{"compound": "crystalline OsTi on an Al2O3 substrate", "method": "DFT-r2SCAN", "remark": "a learned potential made the glass", "work function of the separated electrode [eV]": 3.973, "work per unit area to separate the interface without relaxation [J m-2]": 3.422}
{"compound": "LiPb(10-11) (R-3m)/SiO2(001) (P4_12_12) contact", "method": "r²SCAN+rVV10 with HSE06 band edges", "remark": "this method failed a lab check: a barrier's change between two metals on one substrate", "Schottky barrier Φ_n [eV]": 1.75, "Schottky barrier Φ_p [eV]": 5.80}
{"compound": "WN deposited on Si(100)", "method": "DFT-r2SCAN", "interfacial energy per unit area (γ_int) [J m-2]": -1.77}
{"compound": "double-layer ZrTiTe4", "method": "r²SCAN+rVV10", "remark": "this method failed a lab check: work of separation", "separation energy per unit area [J m-2]": 0.341}
{"compound": "interfacial S occupying Ge or Si lattice sites in the SiO2/Si0.75Ge0.25(001) heterostructure", "system": "1.66×10¹⁴ per cm²", "method": "DFT-r2SCAN", "remark": "another sort of site lies lower; energies inside the oxide are probably several eV too high; a lone dopant may differ; an idealized interface; this method failed its lab check", "substitutional site energy on the O site at the interface, relative to the main interface site [eV]": -1.53, "relative energy (O site in bulk-like SiO2 vs. main interface site) [eV]": -1.41, "relative energy (Si site in bulk-like SiO2 vs. main interface site) [eV]": 8.08}
{"compound": "interface of β-Ga0.5Al1.5O3 with β-Al1.5In0.25Ga0.25O3, pseudomorphic on β-Ga0.5Al1.5O3(010)", "method": "a dielectric-dependent hybrid+SOC", "conduction band offset (second layer relative to the first layer) [eV]": -0.637, "theoretical band gap E_g of the first layer [eV]": 7.064, "theoretical band gap E_g of the second layer [eV]": 6.489}
{"compound": "Ni3Sb deposited on α-Ga2O3(0001)", "method": "r²SCAN with HSE06 band edges", "remark": "this method failed its lab check", "Schottky barrier Φ_n [eV]": 2.46, "Schottky barrier Φ_p [eV]": 2.17}
{"compound": "Ibam Na3AgO2(110) on Fd-3m ZnGa2O4(100)", "method": "r²SCAN+rVV10", "minimum atom–atom distance between film and substrate [Å]": 1.87, "interface dipole Δ [eV]": -3.96}
{"compound": "ZrRu(100) (Pm-3m)/HfO2(100) (Pca2_1) interface", "method": "r²SCAN+rVV10", "remark": "this method failed a lab check: work of separation", "work of separation per unit area [J m-2]": 2.51}
{"compound": "TiRe deposited on AlGaN2(0001)", "method": "r²SCAN with HSE06 band edges", "remark": "this method failed its lab check", "Schottky barrier Φ_n [eV]": 0.64, "Schottky barrier Φ_p [eV]": 3.54}
{"compound": "NbGe2 deposited on Ge(100)", "method": "DFT-r2SCAN", "interfacial energy per unit area (γ_int) [J m-2]": 1.09}
{"compound": "TiW(110) (Fd-3m) [bcc (110)]/MgAs4(100) (P4_12_12) interface", "method": "r²SCAN+rVV10", "minimum atom–atom distance between film and substrate [Å]": 2.46, "interface dipole Δ [eV]": 0.16}
{"compound": "Lu3Si5 deposited on Si(110), with interfacial Pd", "method": "DFT-r2SCAN", "interfacial energy per unit area (γ_int) [J m-2]": 0.20}
{"compound": "PbWO4(101) covered by In(101)", "method": "r²SCAN+rVV10", "interlayer distance at the interface [Å]": 2.72}
{"compound": "PtSi(011) covered by Y(0001)", "method": "r²SCAN+rVV10", "interlayer distance at the interface [Å]": 1.74}
{"compound": "monolayer MoSi2N4 on CuZn(110)", "method": "r²SCAN+rVV10 with HSE06 band edges", "remark": "this method failed a lab check: a barrier's change between two contacts, against spectra", "Schottky barrier Φ_n [eV]": 0.864, "Schottky barrier Φ_p [eV]": 1.513}